r2SCAN ΔSCF on r2SCAN+rVV10 geometries run on α-cristobalite SiO2(101) with 4.9 Q³ silanols/nm², Cl atom (in Cl4Si2; bonded to Si; one of 4 alike) of the adsorbed product of the step O-Si(SiCl3)Cl2* + H → O-Si(SiCl3)Cl* + HCl (earlier: Si2Cl6 binds at O-H and loses Cl as HCl; SiCl3 = trichlorosilyl), surface concentration Γ = 0.61 nm⁻² (remark: its lab check passed, but had no case like this; the product may have lower forms) finished: Cl 2p3/2 binding energy (referenced to the vacuum level of the adsorbate-free surface, calibrated to one measured line) = 205.79 eV
PBEsol ΔSCF on r2SCAN+rVV10 geometries run on adsorbate-free Ir (111) facet, Cl atom (in BCl2; bonded to B, and to Ir of the surface) of the adsorbed product of the step BCl3 → BCl2* + Cl*, surface concentration Γ = 0.98 nm⁻² (remark: its lab check passed, but had no case like this; the product may have lower forms) finished: BE(Cl 2p3/2) relative to the Fermi edge with single-line experimental calibration = 198.69 eV
r2SCAN ΔSCF on r2SCAN+rVV10 geometries run on β-Si3N4(0001) (6.0 NH2/nm², 6.0 NH/nm²), Cl atom (in Cl3Zr; bonded to Zr; accepting an H bond from N; one of 2 alike) of the adsorbed product of the step N-H* + ZrCl4 → N-ZrCl3* + HCl, surface concentration Γ = 0.67 nm⁻² (remark: its lab check passed, but had no case like this; the product may have lower forms) finished: Cl 2p3/2 binding energy (referenced to the vacuum level of the adsorbate-free surface, calibrated to one measured line) = 201.53 eV
HSE06 ΔSCF on r2SCAN+rVV10 geometries run on bare Si(100), with buckled dimers (p(2×2)), Cl atom (bonded to Si of the surface; one of 2 alike) of intact adsorbed InCl3, coverage 0.85 per nm² (remark: its lab check passed, but had no case like this; partly dissociated, with a bond stretched by over 18%; at best metastable, as a reacted form is lower) finished: Cl 2p3/2 binding energy (referenced to the vacuum level of the adsorbate-free surface, calibrated to one measured line) = 204.10 eV
RPBE ΔSCF on r2SCAN+rVV10 geometries run on bare Mo(110), Cl atom (bonded to 3 Mo of the surface; one of 2 alike) of the adsorbed product of the step WCl4* → WCl3* + Cl* (earlier: WCl5 dissociates at its bond to Cl), coverage 0.89 per nm² (remark: its lab check passed, but had no case like this; the product may have lower forms) finished: BE(Cl 2p3/2) relative to the Fermi edge with single-line experimental calibration = 199.32 eV
r2SCAN ΔSCF on r2SCAN+rVV10 geometries run on bare Ru(0001), Cl atom (bonded to 3 Ru of the surface; one of 2 alike) of the adsorbed product of the step MoO2Cl* → MoO2* + Cl* (earlier: MoO2Cl2 dissociates at its bond to Cl), coverage 0.99 per nm² (remark: its lab check passed, but had no case like this; the product may have lower forms) finished: BE(Cl 2p3/2) relative to the Fermi edge with single-line experimental calibration = 198.77 eV
RPBE ΔSCF on r2SCAN+rVV10 geometries run on bare TiN(100), Cl atom (in Cl3Si; bonded to Si, and to Ti of the surface; one of 2 alike) of reacted SiCl4 (split into Cl3Si (on Ti) and Cl (on Ti)), coverage 0.86 per nm² (remark: its lab check passed, but had no case like this; other products may be lower) finished: BE(Cl 2p3/2) relative to the Fermi edge with single-line experimental calibration = 199.71 eV
PBEsol ΔSCF on r2SCAN+rVV10 geometries run on amorphous InGaZnO4 with 6.9 OH per nm², Cl atom (bonded to Ga of the surface) of reacted SiH2Cl2 (split into ClH2Si (on O) and Cl (on Ga)), coverage 0.86 per nm² (remark: its lab check passed, but had no case like this; one small patch, and a learned potential made the glass; the surface is metastable, as it has a lower form; other products may be lower) finished: Cl 2p3/2 binding energy (referenced to the vacuum level of the adsorbate-free surface, calibrated to one measured line) = 203.48 eV
r2SCAN ΔSCF on r2SCAN+rVV10 geometries run on amorphous HfO2 with a surface OH density of 6.7 nm⁻², Cl atom (bonded to Zr; accepting 2 H bonds from O) of intact adsorbed ZrCl4, surface concentration Γ = 0.84 nm⁻² (remark: its lab check passed, but had no case like this; one small patch, and a learned potential made the glass; a bond of the surface opens) finished: Cl 2p3/2 binding energy (referenced to the vacuum level of the adsorbate-free surface, calibrated to one measured line) = 203.42 eV
PBEsol ΔSCF on r2SCAN geometries run on orthorhombic Hf0.5Zr0.5O2 between TiN(111) electrodes with 5.6 more O per nm², added Cl atom (bonded to 3 Ti at 2.43 to 2.56 Å and 3 Zr at 2.52 to 3.10 Å; 1.6 Å into the orthorhombic Hf0.5Zr0.5O2 from the electrode's outer plane that the polarization points away from) at Cl on O's site (1.6 Å into the orthorhombic Hf0.5Zr0.5O2 from the electrode's outer plane that the polarization points away from) in a stack (remark: atoms' shifts narrowly missed their lab check; one small model of the interface; the oxide has a head-to-head domain wall; the oxide's binding energies are probably too high) finished: Cl 2p3/2 XPS peak position in binding energy (EF = 0, calibrated to one measured peak) = 201.12 eV
PBEsol ΔSCF on r2SCAN+rVV10 geometries run on hydroxylated (111)-oriented MgO slab with 13.1 bridged OH groups per nm², Cl atom (no bond to the surface; accepting 3 H bonds from O) of reacted HCl (split into Cl (with no bond to the surface) and H (on O)), surface concentration Γ = 1.09 nm⁻² (remark: its lab check passed, but had no case like this; other products may be lower) finished: Cl 2p3/2 binding energy (referenced to the vacuum level of the adsorbate-free surface, calibrated to one measured line) = 200.57 eV
HSE06 ΔSCF on r2SCAN+rVV10 geometries run on bare anatase-phase TiO2 (101) substrate, Cl atom (in Cl2Hf; bonded to Hf) of the adsorbed product of the step HfCl3* → HfCl2* + Cl* (earlier: HfCl4 dissociates at its bond to Cl), surface concentration Γ = 0.86 nm⁻² (remark: its lab check passed, but had no case like this; the product may have lower forms) finished: Cl 2p3/2 binding energy (referenced to the vacuum level of the adsorbate-free surface, calibrated to one measured line) = 203.96 eV